| compound | case | method | remark | quadrupole coupling C_Q of ⁶⁷Zn [MHz] | field-gradient asymmetry η |
|---|---|---|---|---|---|
| InGaZnO₄ in the amorphous phase | Zn atom (neighbours O at 1.94, 2.08 and 2.10 Å; H at 1.60 Å; nearest metal In at 2.88 Å; 1.6 Å from the defect) at interstitial H (charge -1; as H on metal; nearest metals Zn at 1.6 Å, In at 2.0 Å, Zn at 2.5 Å, Zn at 2.5 Å and Ga at 3.0 Å) | r2SCAN | such values missed their lab check; a learned potential made the glass; usually not the lowest form at this charge; the sign means little, as η is near 1 | -35.2 | 0.98 |